crystal	symmetry	case	method	remark	¹⁴N isotropic hyperfine coupling constant [MHz]	dipolar hyperfine coupling T of ¹⁴N (A∥ = A_iso + 2T) [MHz]
beta-Si3N4	P63/m	interstitial H next to interstitial O, charge 0, spin 1/2, about C1 symmetry, nucleus: N with 3 Si at 1.74 Å, 2.53 Å from the atom with the most spin	r²SCAN on HSE06 geometries	this charge is never the stable one; in a test radical the isotropic part was over 25% off the all-electron value	4.16	3.62